Simulation summary

Task: estimate the HSE06 result for TlInCl3 (space group R3) (+1.5% biaxial strain in the (0001) plane, other dimensions held).
Answer: calculated smallest direct gap 3.252 eV